DFT results

Ag2Ca2Ba3 (space group C2/m, monoclinic); r²SCAN; μ_0M_s 0.012 T; spin polarization at EF -2 %
AuSrGe3 (space group I4mm, tetragonal); r²SCAN; ωp 5.03 eV; Fermi velocity vF (rms) 9.10 ×10⁵ m/s; figure of merit ρ0λ 19.6 ×10⁻¹⁶ Ω m²; plasma frequency along the direction where it is lowest 2.45 eV; largest principal value of ωp 5.91 eV; figure of merit ρλ along the optimal transport axis 14.7 ×10⁻¹⁶ Ω m²
SnLa3S6 (space group Cmc2_1, orthorhombic); r2SCAN+rVV10; Sn–S nearest-neighbor distance 2.51 Å; La–S nearest-neighbor distance 2.81 Å
Ga6AuAc (space group P4/mmm, tetragonal); r²SCAN; atomic volume 20 Å3/atom
Zn11MgSr (space group C2/m, monoclinic); r²SCAN; average Sr Bader charge 1.29 e; average Mg Bader charge 1.52 e; average Zn Bader charge -0.26 e
Cr3Mg2O8 (space group P-1, triclinic); r2SCAN+U; average Mg Bader charge 1.77 e; average Cr Bader charge 2.06 e; average O Bader charge -1.22 e
PbSO3 (lead sulfite) (space group P2_1/m, monoclinic); r²SCAN; elastic stiffness C44 16.1 GPa; elastic stiffness C55 23.9 GPa; elastic stiffness C66 23.8 GPa; elastic stiffness C15 7.7 GPa; elastic stiffness C25 2.6 GPa; elastic stiffness C35 14.4 GPa
Pa4MgO10 (space group I4/m, tetragonal); r²SCAN; μ_0M_s 0.12 T; spin polarization at EF 97 %
Ir3FeCa2Si4 (space group P-4m2, tetragonal); r²SCAN; average spin moment per Fe atom including induced moments 1.61 μ_B
Ge2ON2 (space group Cc); r2SCAN with spin–orbit coupling; SOC-induced valence-band spin splitting 0.00 meV; spin splitting of the conduction band 0.00 meV
MgCeNa2Se4 (space group P2/m, monoclinic); r2SCAN+rVV10; ⟨V_Bader⟩(Na) 9.5 Å3; ⟨V_Bader⟩(Ce) 19.1 Å3; ⟨V_Bader⟩(Mg) 6.4 Å3; ⟨V_Bader⟩(Se) 37.8 Å3
Ir2Co (space group Cmcm, orthorhombic); r²SCAN; incompressibility 299 GPa
Ga2MoTa3C2 (space group P3m1, trigonal); r²SCAN; elastic stiffness C11 334 GPa; elastic stiffness C12 111 GPa; elastic stiffness C13 167 GPa; elastic stiffness C33 313 GPa; elastic stiffness C44 157 GPa; elastic stiffness C14 1.6 GPa
GaInS3 (space group C2/m, monoclinic); r2SCAN+rVV10; enthalpy of formation -0.7 eV per atom
Pu3SrBr8 (space group R-3m, rhombohedral); HSE; calculated electronic band gap 1.1 eV
double perovskite TaDyBa2O6 (space group Fm-3m, cubic); HSE (remark: 4f levels left out); calculated electronic band gap 5.0 eV